DFT results

Formula & Space group & System & Method & Remark & Result & expt. \\
\hline
Sn$_2$GeSe$_3$ & P3m1, #156 & - & MACE-MPA-0 (machine-learned potential) & doubtful & c$_{44}$ 38.15 GPa; VRH Poisson's ratio 0.310; longitudinal sound speed in the polycrystalline material 3.718 km/s; transverse sound velocity v$_t$ of the polycrystalline aggregate 1.951 km/s; Debye characteristic temperature from elastic data 219.7 K & - \\
VTa$_2$TiC$_3$ & R3m, #160 & - & DFT-r2SCAN & - & ΔH$_f$ -0.71 eV/atom & - \\
rock-salt PbSe & Fm-3m & +1.5% shear strain between [110] and [001] & M11 & - & calculated band-gap energy 4.71 eV & unstrained PbSe (cubic, Fm-3m): band gap = 0.27 eV (300 K) \\
BiAgCu & P6$_3$mc, #186 & - & MS2 & - & density of electronic states g(E) within roughly 0.2 eV on either side of the Fermi level 0.426 states/eV per atom & - \\